Simulation summary

We ran rev-vdW-DF2 on CHCCHCC* → CCCHCC* + H* on Al/Co-terminated CoAl(110) (remark: this method missed its lab check) and found that its forward barrier E_a,fwd, referenced to the adsorbed reactant is 1.04 eV.

When the reaction OH* + BuSH → SBu* + H2O (BuSH = butanethiol) on OH/NH-covered β-Si3N4(0001), with 6.0 OH nm⁻² and 6.0 NH nm⁻² (1.50 nm² cell, gas at 10 Pa) is calculated with transition-state theory on rev-vdW-DF2//r2SCAN+rVV10 (remark: this method missed its lab check on sticking probabilities; the slab has a lower form), the Arrhenius activation energy at 250 °C, relative to the adsorbed state is 2.26 eV, the log10[k(250 °C)/s⁻¹] for the adsorbed precursor state reacting is -10.7, the lg(k_rev/s⁻¹), T = 250 °C is -1.4 and the base-10 logarithm of the reactive sticking coefficient, 250 °C is -23.6.

We ran r2SCAN-D4//ωB97X-D3(BJ) on the gas-phase ion-pair formation e⁻ + YOCl → YO⁺ + Cl⁻ + e⁻ (remark: not checked against measurements) and found that its 0 K thermochemical threshold energy is 7.24 eV.

When Pt on Al's site in theta-CuAl2 (I4/mcm) is calculated with DFT-PBEsol (remark: not checked against measurements), the ΔE_f at a hydrostatic volume change ΔV/V_0 = -1.5% is -34 meV, the ΔE_f at a hydrostatic volume change ΔV/V_0 = +1.5% is 34 meV, the change in defect formation energy at -2% biaxial strain in the (001) plane is 39 meV, the change in defect formation energy at +2% biaxial strain in the (001) plane is -110 meV, the strain-induced shift in formation energy, uniaxial stress along [100], ε = -1% is 7 meV and the strain-induced shift in formation energy, uniaxial stress along [100], ε = +1% is -16 meV.

When BaRu2Ge2 (Fddd) (r2SCAN structure, axes a < b < c) is calculated with DFT-r2SCAN, the Sharvin conductance per unit area through the (001) plane is 0.0909 ×10¹⁵ S/m², the Sharvin conductance per unit area through the (100) plane is 0.142 ×10¹⁵ S/m², the Sharvin conductance per unit area through the (010) plane is 0.176 ×10¹⁵ S/m², the Sharvin conductance per unit area through the (110) plane is 0.146 ×10¹⁵ S/m², the Sharvin conductance per unit area through the (101) plane is 0.132 ×10¹⁵ S/m² and the Sharvin conductance per unit area through the (011) plane is 0.147 ×10¹⁵ S/m².

When boron replacing magnesium (B_Mg) in MgO (neutral, 1 unpaired electron, B relaxed off the site, 1e20 defects/cm³, 300 K, relaxation-time approximation) is calculated with HSE06 (partly with r2SCAN force constants) + T-matrix and Boltzmann transport (remark: the same calculation in r2SCAN missed its lab check; leaves out scattering by the defect's spin or reorientation), the frequency below which phonons carry 50% of the heat is 5.1 THz and the MFP at the 50% point of the phonon thermal conductivity accumulation function is 36 nm.

When Zr substituting for Al at the Σ5 (210)[001] symmetric tilt grain boundary in NiAl with the CsCl structure (one solute atom per 0.73 nm²) is calculated with DFT-PBEsol (remark: not checked against measurements), the E_seg at the most stable segregation site, relative to a substitutional site in bulk NiAl (negative if bound) is -1.29 eV.

We ran PBE0-D3(BJ)//ωB97X-D3(BJ) on the gas-phase dissociation GaMe2(StBu) → GaMe(StBu) + CH3 (remark: not checked against measurements) and found that its dissociation energy at 0 K is 3.03 eV.